According to r2SCAN, ThPd2 [I4/mmm, #139] has an electrical resistivity at 300 K of 8.9 μΩ cm.
As measured, YSi2 (phase not stated) has a resistivity of 69 μΩ cm (298 K). At the PBEsol level, ThSi2-type YSi2 shows an electrical resistivity at 300 K of 25.4 μΩ cm.
According to PBEsol, Cu3TiTe2S2 [Cmm2, #35] has an electrical resistivity at 300 K of 97.5 μΩ cm.
According to r2SCAN, Sn4P3 [R-3m, #166] has an electrical resistivity at 300 K of 22.7 μΩ cm.